Ir (#225), C at a vacancy trap site, equilibrated vacancies, P_CH₄ = P_H₂ = 1 bar, provided no compound phase forms by RPBE on rescaled r2SCAN geometries (remark: not checked against measurements) -> log10 of the carbon solubility (atoms per host atom) at 100 °C -48.0, log10 of the carbon solubility (atoms per host atom) at 400 °C -24.0, log10 of the carbon solubility (atoms per host atom) at 800 °C -12.6